Computed values

formula	case	functional	remark	result
gas-phase reaction TaF4(OtBu) → TaF4(OH) + Me2C=CH2	-	ωB97M-V//PBE0-D3(BJ)	not checked against measurements	activation enthalpy at 298 K (one step) 145.9 kJ/mol; Gibbs energy of activation at 298 K and 1 bar (one step) 141 kJ/mol; Gibbs energy of activation at 500 K and 1 bar (one step) 137 kJ/mol; Gibbs energy of activation at 700 K and 1 bar (one step) 134 kJ/mol
the gas-phase oxidative addition Ru(C6H6) + NH3 → RuH(C6H6)(NH2)	-	CCSD(T)//ωB97X-D3(BJ) (ωB97X-V for some structures)	the same calculation in ωB97M-V missed its lab check on activation energies; its basis overbinds saddles with such heavy atoms, so the barrier is probably too low	activation enthalpy at 298 K (from separated reactants, triplet path) -1.6 kJ/mol
gas-phase reaction Ag(dmap) + H2O → Ag(OH) + Hdmap	dmap: 1-dimethylamino-2-propoxo	ωB97M(2)//PBE0-D3(BJ)	not checked against measurements; the saddle lies below the separated products; the reactants first form a complex; the barrier from the reactants' complex may be much higher	activation enthalpy at 298 K (one step, from separated reactants) -62.8 kJ/mol
TaCl₅ + CH₃OH → Ta(CH₃O)Cl₄ + HCl (gas-phase protonolysis)	-	ωB97M-V//ωB97X-D3(BJ)	this method missed its lab check on activation energies	activation enthalpy at 298 K (from separated reactants, singlet path) -13.9 kJ/mol
gas-phase reaction MoO2Br2 + Si(OH)(CH3)(OSiH3)2 → MoO(OSi(CH3)(OSiH3)2)(OH)Br2	second reactant: a molecular model of a silanol beside a methyl; surface modeled: a low-k organosilicate	PBE0-D3(BJ)//ωB97X-D3(BJ)	not checked against measurements	activation enthalpy at 298 K (from separated reactants, singlet path) 49.9 kJ/mol
gas-phase reaction SiH3F → SiHF + H2	-	PBE0-D3(BJ)	the same calculation in ωB97M-V missed its lab check on main-group barriers	activation enthalpy at 298 K (one step) 262.3 kJ/mol; activation entropy at 298 K and 1 bar (one step) 17 J/(mol K)
the gas-phase reaction HF + SiCl(OSiH3)3 → HCl + SiF(OSiH3)3	second reactant: a molecular model of a chloride; surface modeled: silica	PBE0-D3(BJ)//ωB97X-D3(BJ)	not checked against measurements	activation enthalpy at 298 K (from separated reactants, singlet path) 104.0 kJ/mol
gas-phase reaction MoOCl4 + SiH(OSiH3)3 → MoO(Si(OSiH3)3)Cl3 + HCl	second reactant: a molecular model of a hydride; surface modeled: silica	r²SCAN-D4//ωB97X-D3(BJ) (ωB97X-V for some structures)	not checked against measurements	activation enthalpy at 298 K (from separated reactants, singlet path) 95.8 kJ/mol